Task: estimate the GGA-PBEsol result for Ca2SiSe4 [Ama2].
Answer: transverse speed of sound in a polycrystal 2.096 km/s and elastic Debye temperature 237.8 K

Task: estimate the SevenNet-l3i5+D3(BJ) (machine-learned potential) result for AgZn2AlS2O2 [Fmm2].
Answer: transverse speed of sound in a polycrystal 2.153 km/s and elastic Debye temperature 287.8 K

Task: estimate the HSE result for SnCsH [Ama2].
Answer: transverse speed of sound in a polycrystal 1.237 km/s and elastic Debye temperature 125.9 K

Task: estimate the r²SCAN result for YSc₅N₆ [P2/m].
Answer: transverse speed of sound in a polycrystal 5.836 km/s and elastic Debye temperature 836.9 K

Task: estimate the BLYP+D4 result for Mg₂Be₂STe₃ [Pmm2].
Answer: transverse speed of sound in a polycrystal 2.374 km/s and elastic Debye temperature 271.9 K

Task: estimate the PET-OMat-S (machine-learned potential) result for Cd₃ZnSSe₂Te [P1].
Answer: transverse speed of sound in a polycrystal 1.837 km/s and elastic Debye temperature 200.3 K

Task: estimate the PBE0+SOC result for Sc₃LuS₄F₄ [I4mm].
Answer: transverse speed of sound in a polycrystal 3.389 km/s and elastic Debye temperature 466.2 K

Task: estimate the PET-OMAD-S (machine-learned potential) result for Zn₄HgTeS₄ [P1].
Answer: transverse speed of sound in a polycrystal 2.240 km/s and elastic Debye temperature 267.2 K

Task: estimate the GGA-PBEsol result for AlInZnSe₃Te [P1].
Answer: transverse speed of sound in a polycrystal 1.980 km/s and elastic Debye temperature 219.9 K

Q: What does GGA-PBEsol give for InTlK₂Cl₈ [I4̄]?
A: The transverse speed of sound in a polycrystal is 1.287 km/s and the elastic Debye temperature is 138.2 K.

Task: estimate the GGA-PBEsol result for TlMgInI2Br4 [C2].
Answer: transverse speed of sound in a polycrystal 1.155 km/s and elastic Debye temperature 118.0 K

Q: What does MACE-MPA-0 (machine-learned potential) give for Zr₄Si₃GeTe₂Se₂ [Fmm2] (remark: doubtful: it relaxed to a cell whose proportions differ from the given one's by over 8%)?
A: The transverse speed of sound in a polycrystal is 3.295 km/s and the elastic Debye temperature is 399.2 K.

Q: What does PET-OMat-S (machine-learned potential) give for Zn₄La₄As₃P [Imm2]?
A: The transverse speed of sound in a polycrystal is 2.497 km/s and the elastic Debye temperature is 292.8 K.

Q: What does GGA-PBEsol give for SnGaKSeS₃ [P1]?
A: The transverse speed of sound in a polycrystal is 1.666 km/s and the elastic Debye temperature is 181.2 K.

Task: estimate the PET-OMat-S (machine-learned potential) result for ZnMn₃O₄ [P4̄3m] (remark: not the ground state).
Answer: transverse speed of sound in a polycrystal 2.608 km/s and elastic Debye temperature 365.5 K

Task: estimate the EAM (force field) result for Au₁₀WMo [C2/m].
Answer: transverse speed of sound in a polycrystal 1.227 km/s and elastic Debye temperature 160.6 K